{"compound": "HfPd2Zn3", "space_group": "P6/mmm, #191", "method": "r2SCAN", "bulk modulus B [GPa]": 149}
{"compound": "Ti(CO3)2", "space_group": "P21/c, #14", "method": "r2SCAN", "bulk modulus B [GPa]": 37}
{"compound": "Na2Zn(SeO4)2·2H2O", "space_group": "P-1, #2", "method": "r2SCAN", "bulk modulus B [GPa]": 49}
{"compound": "C7H8N4", "space_group": "P21212", "method": "r2SCAN+rVV10", "bulk modulus B [GPa]": 13}
{"compound": "Y2IrO6", "space_group": "P21/c, #14", "method": "r2SCAN", "bulk modulus B [GPa]": 68}
{"compound": "ordered Sr0.5Ca0.5RuSi", "space_group": "P4mm, #99", "method": "r2SCAN", "bulk modulus B [GPa]": 54}
{"compound": "Cr3CoRh4", "space_group": "I4/mmm, #139", "method": "r2SCAN", "bulk modulus B [GPa]": 194}
{"compound": "Ca3Ag2Zn4", "space_group": "C2/m", "method": "r2SCAN", "bulk modulus B [GPa]": 46}
{"compound": "NaCeSe2", "space_group": "R-3m, #166", "method": "r2SCAN+rVV10", "bulk modulus B [GPa]": 39}
{"compound": "Sb2O2(Se2O5)(SeO3)2", "space_group": "Pc, #7", "method": "r2SCAN", "bulk modulus B [GPa]": 47}
{"compound": "Y3ScO", "space_group": "Pm-3m, #221", "method": "r2SCAN", "bulk modulus B [GPa]": 66}
{"compound": "NbRu2Pt", "space_group": "P4/mmm, #123", "method": "r2SCAN", "bulk modulus B [GPa]": 291}
{"compound": "DyGa3", "space_group": "R-3m", "method": "r2SCAN", "bulk modulus B [GPa]": 78}
{"compound": "VCrFeAl", "space_group": "F-43m, #216", "method": "r2SCAN", "bulk modulus B [GPa]": 162}
{"compound": "Sr3Au4Bi2", "space_group": "C2/m, #12", "method": "r2SCAN+rVV10", "bulk modulus B [GPa]": 53}
{"compound": "Mn4InGeC2", "space_group": "P-6m2", "method": "r2SCAN", "bulk modulus B [GPa]": 138}
{"compound": "Ba2ZnHfTe5", "space_group": "Cmc21, #36", "method": "r2SCAN+rVV10", "bulk modulus B [GPa]": 35}
{"compound": "Y2Co2Sn", "space_group": "Cmmm, #65", "method": "r2SCAN", "bulk modulus B [GPa]": 81}
{"compound": "β-CsBiS2", "method": "r2SCAN+rVV10", "bulk modulus B [GPa]": 22}
{"compound": "Hf4NiCuP2", "space_group": "Pm, #6", "method": "r2SCAN", "bulk modulus B [GPa]": 171}
{"compound": "ordered BaTe0.5Se0.5", "space_group": "R-3m, #166", "method": "r2SCAN+rVV10", "bulk modulus B [GPa]": 36}
{"compound": "Mg8Au2In3", "space_group": "Cmmm, #65", "method": "r2SCAN", "bulk modulus B [GPa]": 49}
{"compound": "La2Ag6Zn", "space_group": "P-3m1, #164", "method": "r2SCAN", "bulk modulus B [GPa]": 73}
{"compound": "CuIn4AlSe8", "space_group": "P-42m, #111", "method": "r2SCAN+rVV10", "bulk modulus B [GPa]": 38}